Calculated properties

PBEsol, with the gap widened to HSE06's gives CaSnO3 (R-3) (carriers: electrons) an optical dielectric constant ε_∞ with the gap opened to match HSE06 of 3.5 and a static relative permittivity ε_r with the bandgap opened to match HSE06 of 10.9.

PBEsol, with the gap widened to HSE06's gives 2H-LiNbS2 (P63/mmc) (carriers: electrons) an optical dielectric constant ε_∞ with the gap opened to match HSE06 of 10.7 and a static relative permittivity ε_r with the bandgap opened to match HSE06 of 13.9.

PBEsol, with the gap widened to HSE06's gives CsLuO2 (R-3m) (carriers: electrons) an optical dielectric constant ε_∞ with the gap opened to match HSE06 of 3.8 and a static relative permittivity ε_r with the bandgap opened to match HSE06 of 22.4.

PBEsol, with the gap widened to HSE06's predicts that TlSmS2 (R-3m) (carriers: both) (remark: 4f levels left out) has an optical dielectric constant ε_∞ with the gap opened to match HSE06 of 6.6 and a static relative permittivity ε_r with the bandgap opened to match HSE06 of 27.0.

PBEsol, with the gap widened to HSE06's gives CsRbSe (P4/nmm) an optical dielectric constant ε_∞ with the gap opened to match HSE06 of 3.5 and a static relative permittivity ε_r with the bandgap opened to match HSE06 of 11.5.

PBEsol, with the gap widened to HSE06's gives PbAu2Cl8 (I422) an optical dielectric constant ε_∞ with the gap opened to match HSE06 of 4.4 and a static relative permittivity ε_r with the bandgap opened to match HSE06 of 9.4.

PBEsol, with the gap widened to HSE06's predicts that K2LiGaF6 (Fm-3m) (carriers: electrons) has an optical dielectric constant ε_∞ with the gap opened to match HSE06 of 2.1 and a static relative permittivity ε_r with the bandgap opened to match HSE06 of 8.1.

PBEsol, with the gap widened to HSE06's gives BeO (Pbam) (carriers: holes) an optical dielectric constant ε_∞ with the gap opened to match HSE06 of 2.8 and a static relative permittivity ε_r with the bandgap opened to match HSE06 of 6.9.

PBEsol, with the gap widened to HSE06's predicts that NaCl-type BaTe (carriers: electrons) has an optical dielectric constant ε_∞ with the gap opened to match HSE06 of 5.3 and a static relative permittivity ε_r with the bandgap opened to match HSE06 of 12.4.

PBEsol, with the gap widened to HSE06's gives NaNbSe2 (P63/mmc) (carriers: electrons) an optical dielectric constant ε_∞ with the gap opened to match HSE06 of 10.8 and a static relative permittivity ε_r with the bandgap opened to match HSE06 of 12.6.

PBEsol, with the gap widened to HSE06's predicts that LiSmSe2 (R-3m) (carriers: both) (remark: 4f levels left out) has an optical dielectric constant ε_∞ with the gap opened to match HSE06 of 6.4 and a static relative permittivity ε_r with the bandgap opened to match HSE06 of 22.3.

PBEsol, with the gap widened to HSE06's gives Rb2ScInO4 (P2/m) (carriers: electrons) an optical dielectric constant ε_∞ with the gap opened to match HSE06 of 3.6 and a static relative permittivity ε_r with the bandgap opened to match HSE06 of 17.1.

PBEsol, with the gap widened to HSE06's predicts that half-Heusler NaMgP (F-43m) (carriers: holes) has an optical dielectric constant ε_∞ with the gap opened to match HSE06 of 6.3 and a static relative permittivity ε_r with the bandgap opened to match HSE06 of 10.8.

PBEsol, with the gap widened to HSE06's gives CaSn(BO3)2 (R-3) (carriers: electrons) an optical dielectric constant ε_∞ with the gap opened to match HSE06 of 3.0 and a static relative permittivity ε_r with the bandgap opened to match HSE06 of 9.0.

PBEsol, with the gap widened to HSE06's gives NaLi2H3 (P-3m1) (carriers: holes) an optical dielectric constant ε_∞ with the gap opened to match HSE06 of 3.4 and a static relative permittivity ε_r with the bandgap opened to match HSE06 of 12.2.

PBEsol, with the gap widened to HSE06's predicts that PbSb2O6-type CaSb2O6 (P-31m) (carriers: electrons) has an optical dielectric constant ε_∞ with the gap opened to match HSE06 of 3.1 and a static relative permittivity ε_r with the bandgap opened to match HSE06 of 9.0.